Calculated properties

substitutional Ta on the Al site at the Σ3 (111)[1-10] symmetric tilt grain boundary of CsCl-type IrAl, 0.62 nm² per solute atom
functional: RPBE
remark: not checked against measurements
energy change on moving the solute from a substitutional site in bulk IrAl to the most stable segregation site: -2.01 eV